compound	symmetry	system	theory	remark	lowest zone-center optical phonon frequency (negative if imaginary) [cm⁻¹]
Zr₂Sn₂PtS₁₀	P-3m1	at 1 GPa	HSE06+D3(BJ)	-	21.81
W4MoC4	I4/m	on the lattice of Ta4MoC4	HSE06	-	43.89
Ca₃Tl₃SeS₂Cl₃	Cm	-	r2SCAN+rVV10	-	41.76
NaH2N	P-421m	-1.5% biaxial strain in the (001) plane, other dimensions held	PBEsol+D3(BJ)	-	164.7
WSSe	P-6m2	+3.6% shear strain between [1-100] and [0001]	GFN1-xTB (tight binding)	doubtful: it relaxed to a cell whose proportions differ from the given one's by over 8%	21.49
Ag₅Al	P4/mmm	at 3 GPa	WC	-	72.42
chalcopyrite copper gallium sulfide	-	-	BEEF-vdW	-	68.39
SrAgSn₃	I4mm	-	HSE06	-	45.32
Al₂B₆N₅P₃	P3m1	-3% biaxial strain in the (0001) plane	r2SCAN	-	90.69
ordered Sn₀.₂₅Ge₀.₅Si₀.₂₅Te₂	P-4	-	PET-OMat-S (machine-learned potential)	doubtful: it relaxed to a cell whose proportions differ from the given one's by over 8%	17.22
TeSe₃O	P1	+2% biaxial strain in the (010) plane, other dimensions held	HSE06	-	29.29
Mo2O3	R-3c	-	PET-MAD-S 1.6 (machine-learned potential)	-	195.2